Calculations on monoclinic ordered SnS$_{0.5}$Se$_{1.5}$ [C2/m] (ordering with C2/m symmetry, 39% of pairs unlike) with HSE06+D3(BJ) (remark: doubtful: it includes the strain energy of another functional's geometry) yield a relative energy vs. the Cm ordering with 50% heteroatomic pairs of -0.655 meV per atom.
Calculations on orthorhombic SrNiPb$_{2}$ [Cmcm] with SevenNet-l3i5 (machine-learned potential) yield a formation enthalpy of -0.3 eV atom⁻¹.